K₂AgIn₃Se₆ in C2/c, monoclinic by rev-vdW-DF2 => formation enthalpy -0.7 eV atom⁻¹
Hf2Au in I4/mmm by PET-OMATPES (a learned potential that was trained on r2SCAN), at its own relaxed structure and not DFT's => formation enthalpy -0.5 eV atom⁻¹